First-principles data

Calculations on Cd2Bi2O4BrCl (Pm, #6) with PBE+D3(BJ) yield an average distance from Cl to the nearest atom of 2.560 Å and an average distance from Br to the nearest atom of 2.645 Å.

With GGA-PBE, we obtain for K2ReI3Cl3 (Fmm2) an average distance from Cl to the nearest atom of 2.367 Å.

With r²SCAN, we obtain for CsGeBrCl2 (Cm, #8) an average distance from Cl to the nearest atom of 2.356 Å and an average distance from Br to the nearest atom of 2.602 Å.

Calculations on YTaBr4Cl4 (P2, #3) with PBE+D3(BJ) yield an average distance from Cl to the nearest atom of 2.382 Å and an average distance from Br to the nearest atom of 2.572 Å.